Simulation summary

With optB88-vdW, we obtain for the (010) surface plane of AlGaInP₃ (Imm2, #44) (4.0 Å film) a calculated direct gap Eg,dir of 1.723 eV.